Simulation summary

hybrid DFT (HSE06) run on CdSn2ZnTe4 (C2/m) finished: E_form = -0.29 eV atom⁻¹
MACE-MPA-0 (machine-learned potential) run on RbCdClBr₂ (P2₁/m, no. 11) finished: E_form = -1.44 eV atom⁻¹
hybrid DFT (HSE06) run on Rh2PtNiAl4 (R-3m) finished: E_form = -1.09 eV atom⁻¹
hybrid DFT (HSE06) run on In₄NP₃ (P3m1, no. 156) (remark: doubtful: it includes the strain energy of another functional's geometry) finished: E_form = -0.09 eV atom⁻¹
DFT (LDA) run on La2CuO2 (I4/mmm) finished: E_form = -2.39 eV atom⁻¹
DFT-PBEsol run on lithium phosphate (Li₃PO₄) (P3̄m1, no. 164) (remark: doubtful: it includes the strain energy of another functional's geometry) finished: E_form = -2.46 eV atom⁻¹ [experiment: Li3PO4 (orthorhombic): formation enthalpy = -2092 kJ/mol]
AM05 run on Ag5Sn (C2) finished: E_form = -0.03 eV atom⁻¹
DFT (r2SCAN) run on NaPS₂ (R3m, no. 160) finished: E_form = -0.43 eV atom⁻¹